Simulation summary

Calculations on the Ti_Al–Y_Al center in aluminum nitride (charge 0, spin 1/2, about Cs symmetry, nucleus: Ti with 4 N at 1.96 to 2.05 Å, part of the defect and with the most spin) with HSE06 hybrid DFT (remark: transition-metal guests' couplings missed their lab check; much of the isotropic part may be the PAW potential's error; the orbital term is left out, and may be large) yield an isotropic ⁴⁷Ti hyperfine coupling a of 35.1 MHz.
With PBEsol on HSE06 geometries, we obtain for Os on Ti's site in tetragonal SrTiO3 (I4/mcm) (charge -1, spin 1/2, about C4h symmetry, nucleus: Ti with 6 O at 1.90 to 1.99 Å, 3.89 Å from the atom with the most spin, mean of 4 alike) (remark: hardly checked against measurements for such a metal; some of the distortion may be the host's own) an isotropic ⁴⁷Ti hyperfine coupling a of 1.29 MHz and an axial ⁴⁷Ti hyperfine coupling b (A∥ = a + 2b) of 0.51 MHz.